As1 Ga2 P1, film, in (110) orientation,, thickness ≈ 10 Å, Sb substituted for the outermost As | DFT-LDA | electron affinity: 4.32 eV
Co-Pt-Ni compound CoPt₅Ni₄ [P4/mmm], (110) slab, 7.6 Å thick film | GGA-PBEsol | mean distance to the nearest neighbour: 2.545 Å | distance between the film's outermost nuclei: 5.635 Å | shortest distance between two atoms: 2.514 Å
scandium zirconium nitride (Sc₄ZrN₅) [Immm], (010) slab, 6.7 Å thick film | r2SCAN meta-GGA | mean distance to the nearest neighbour: 2.205 Å | distance between the film's outermost nuclei: 4.505 Å | shortest distance between two atoms: 2.141 Å
palladium silver sulfide (PdAgS₄) [P2/c], (010) slab, 11.6 Å thick film | HISS | density of states within about 0.2 eV of the Fermi level: 0.481 states/eV per atom
NbPt3 [Pmmn], Pd substituting for Pt (site 2 of 2), 1 in 24 | r2SCAN meta-GGA | substitution energy: 0.27 eV
V-Pd compound V₅Pd [C2/m], (110) slab, 11.4 Å thick film | MS-PBEl | work function: 3.56 eV
strontium bismuth sulfide (SrBi₂S₄) [Cmcm], arsenic dopant on a sulfur site (next to 4 Bi), 12.5% As substitution | OFR2 | net spin moment of the cell: 1 μB | largest spin moment on one atom: 0.349 μB
P1 S4 Sc1 [P-1], two-dimensional (2D) nanosheet, number of layers: 2 | rVV10 | hole mass (harmonic mean over directions): 1.811 m_e
V-Mo compound VMo [P4/nmm], (101) slab, 10.9 Å thick film | DFT-LDA (remark: doubtful: it includes the strain energy of another functional's geometry) | surface energy: 3.32 J/m2
Nb4BSi [P4/mcc], V substituting for Nb, 1 in 16 | HSE06 hybrid DFT (remark: doubtful: the cells may differ in a second way, such as a distortion that only some of them made, so their differences needn't come from the stated change) | density of states within about 0.4 eV of the Fermi level: 0.376 states/eV per atom
1T-TaS2 [P-3m1], Cr substituting for Ta, 1 in 9 | BLYP+SOC | density of states within about 0.4 eV of the Fermi level: 0.455 states/eV per atom | net spin moment of the cell: 2.286 μB | largest spin moment on one atom: 2.351 μB | largest orbital moment on one atom, in size: 0.004 μB
ScCr2Te4 [C2/m] | GGA-PBEsol | bulk modulus: 48 GPa
WMo [Amm2], neutral Mo-on-W antisite (site 3 of 3), 36-atom cell, Mo-rich | GGA-PBEsol | formation energy: -0.01 eV
zirconium sulfide (Zr₂S) [P6₃/mmc], neutral zirconium vacancy defect, 24-site supercell | DFT-LDA | density of states within about 0.4 eV of the Fermi level: 0.749 states/eV per atom
BaPdO3 [P63mc], (10-10) surface, 4.9 Å film | r2SCAN meta-GGA | ionization energy: 3.66 eV
Mn-Au-Ag compound MnAu₂Ag [I-4m2], palladium dopant on a silver site, 1/9 substitution | DFT-LDA (remark: doubtful: it includes the strain energy of another functional's geometry) | substitution energy: -0.62 eV
IrO2 [Pa-3], H substituting for O, 12.5% H | LAK | density of states within about 0.4 eV of the Fermi level: 0.490 states/eV per atom
magnesium scandium selenide (Mg₃Sc₄Se₈) [C2/m] | r2SCAN meta-GGA | density of states within about 0.4 eV of the Fermi level: 0.321 states/eV per atom
Mg-Sc-Zn compound MgSc₂Zn [Fm-3m], (110) slab, 9.7 Å thick film | r2SCAN meta-GGA | density of states within about 0.2 eV of the Fermi level: 0.956 states/eV per atom
S8 Se2 Sn5 [P-3m1], bismuth dopant on a tin site (site 1 of 3), 1/15 substitution | r2SCAN+D3(BJ) | lattice constant a: 3.707 Å | lattice constant c: 30.06 Å | mean distance from the doped site to its 6 nearest neighbours: 2.721 Å | change in volume per atom: 0.850 %
lithium thallium manganese bromide (Li₂TlMnBr₆) [P-1], (100) slab, 20.8 Å thick film | r2SCAN meta-GGA | largest spin moment on one atom: 3.941 μB
Ba1 S3 Te1(001) [Pnma], 11.0 Å thick film | HSE06 hybrid DFT | electron affinity: 2.55 eV
Bi1 Ga1 Ge1 Te4 [R3m], two-dimensional (2D) nanosheet, number of layers: 2 | r2SCAN+rVV10 | density of states within about 0.2 eV of the Fermi level: 0.194 states/eV per atom
Au-Zn compound AuZn [P2₁3] | GGA-PBEsol (remark: doubtful) | density of states within about 0.2 eV of the Fermi level: 0.249 states/eV per atom